Simulation summary

We ran RPBE on Al occupying Si sites at a symmetric tilt boundary in C11b MoSi2 (boundary plane (112), tilt axis [1-10]) (areal solute density 1.22 atoms/nm²) (remark: not checked against measurements) and found that its segregation energy from the same sort of site in bulk MoSi2 (negative if bound) (most stable site) is -0.09 eV.